[ωB97X-D3(BJ)] gaseous TaCl4(NHtBu)⁻, doublet, anion of: (tert-butylamido)tetrachlorotantalum: shortest Ta-Cl distance (center to ligand) = 2.362 Å, longest Ta-Cl distance (center to ligand) = 2.438 Å, Ta-N distance = 1.962 Å, smallest Cl-Ta-Cl angle = 89 degrees, largest Cl-Ta-Cl angle = 176 degrees, smallest Cl-Ta-N angle = 85 degrees